DFT results

Calculations on an In atom (neighbours O at 2.07, 2.11, 2.25, 2.26, 2.27 and 2.29 Å; nearest metal Zn at 3.09 Å; 3.21 Å from the defect) at interstitial H (charge +1; as a hydroxyl; nearest metals Zn at 2.5 Å, In at 2.6 Å, Ga at 3.0 Å, In at 3.0 Å and In at 3.2 Å) in InGaZnO4 (amorphous) with r²SCAN ΔSCF (remark: not checked against measurements; a learned potential made the glass; includes a lasting rearrangement of the glass; without the cell's charged background, about 0.2 eV higher per unit of positive charge) yield an In 3d XPS binding energy shift vs. the mean over In atoms in the defect-free film of 0.01 eV.
Calculations on an In atom (with a share of the trapped electrons; neighbours O at 2.13, 2.18, 2.19 and 2.32 Å; nearest metal In at 2.72 Å; 3.2 Å from the defect) at interstitial H (charge -1; as a hydroxyl; nearest metals Zn at 2.4 Å, Ga at 2.5 Å, Zn at 3.0 Å, In at 3.2 Å and Ga at 3.3 Å) in amorphous In-Ga-Zn-O (In:Ga:Zn = 4:2:3) with r²SCAN ΔSCF (remark: not checked against measurements; a learned potential made the glass; it may ionize in a larger cell; metals trap two of the electrons, and in HSE06 such forms are almost never as stable as charge +1; includes a lasting rearrangement of the glass; without the cell's charged background, about 0.2 eV higher per unit of positive charge) yield an In 3d XPS binding energy shift vs. the mean over In atoms in the defect-free film of -0.46 eV.
With r²SCAN ΔSCF, we obtain for an In atom (with a share of the trapped electrons; neighbours O at 2.17, 2.19, 2.20 and 2.39 Å; nearest metal In at 2.97 Å; 1.95 Å from the defect) at an O vacancy holding one H (charge -1; as H on metal; the missing O was bonded to 3 In and 1 Zn; nearest metals In at 1.7 Å, In at 2.0 Å, In at 2.3 Å, In at 3.5 Å and In at 3.9 Å) in amorphous In-Ga-Zn-O (In:Ga:Zn = 10:1:1) (remark: not checked against measurements; a learned potential made the glass; it may ionize in a larger cell; metals trap two of the electrons, and in HSE06 such forms are almost never as stable as charge +1; without the cell's charged background, about 0.2 eV higher per unit of positive charge) an In 3d XPS binding energy shift vs. the mean over In atoms in the defect-free film of -0.66 eV.
With LAK ΔSCF on r²SCAN geometries, we obtain for an In atom (neighbours O at 2.13, 2.15, 2.16 and 2.17 Å; H at 1.89 Å; nearest metal In at 3.25 Å; 1.89 Å from the defect) at an O vacancy holding two H (charge 0; as two H on metals; the missing O was bonded to 4 In; nearest metals In at 2.1 Å, In at 2.4 Å, In at 2.7 Å, In at 2.8 Å and In at 3.5 Å) in In2O3 (amorphous) (remark: not checked against measurements; a learned potential made the glass; includes a lasting rearrangement of the glass) an In 3d XPS binding energy shift vs. the mean over In atoms in the defect-free film of 0.57 eV.
With HSE06 ΔSCF on r²SCAN geometries, we obtain for an In atom (with a share of the trapped electrons; neighbours O at 2.11, 2.17, 2.20 and 2.21 Å; nearest metal In at 2.86 Å; 3.76 Å from the defect) at an O vacancy holding one H (charge -1; as H on metal; the missing O was bonded to 1 In and 2 Ga; nearest metals Ga at 1.9 Å, In at 2.0 Å, Ga at 2.7 Å, Zn at 3.1 Å and Zn at 3.3 Å) in amorphous In-Ga-Zn-O (In:Ga:Zn = 2:1:1) (remark: not checked against measurements; a learned potential made the glass; it may ionize in a larger cell; metals trap two of the electrons, and in HSE06 such forms are almost never as stable as charge +1; without the cell's charged background, about 0.2 eV higher per unit of positive charge) an In 3d XPS binding energy shift vs. the mean over In atoms in the defect-free film of -0.66 eV.
With LAK ΔSCF on r²SCAN geometries, we obtain for an In atom (neighbours O at 2.12, 2.15, 2.15, 2.27 and 2.38 Å; H at 1.80 Å; nearest metal In at 3.30 Å; 1.8 Å from the defect) at interstitial H (charge -1; as H on metal; nearest metals In at 1.8 Å, In at 1.9 Å, Ga at 2.8 Å, Ga at 3.2 Å and In at 3.5 Å) in a-InGaO (In:Ga = 3:1) (remark: not checked against measurements; a learned potential made the glass; usually not the lowest form at this charge; without the cell's charged background, about 0.2 eV higher per unit of positive charge) an In 3d XPS binding energy shift vs. the mean over In atoms in the defect-free film of -0.24 eV.